Compound  Space group  Method  a-axis lattice constant [Å]
GaMn₆Nd₁₂  Im3̄  PBE  10.02